First-principles data

At the DFT (PBEsol) level, Sr$_2$Cr$_3$O$_5$ [Cmmm] shows a volume per atom of 14 Å^3/atom.